Compound & Case & Functional & Remark & Fracture-surface segregation energy of a substitutional solute relative to bulk NiAl, solute on the NiAl side (negative if bound) [eV] \\
\hline
substitutional S on the Ni site at the NiAl(110)/Ru(0001) coincidence interface & one solute atom per 0.93 nm², matched at 8:15 surface cells, rotated by 30°, Ru strained by -0.2% and -2.2% & r2SCAN meta-GGA & not checked against measurements; an idealized interface, with no sites tried inside the Ru; the conductor would break within itself first & -3.53 \\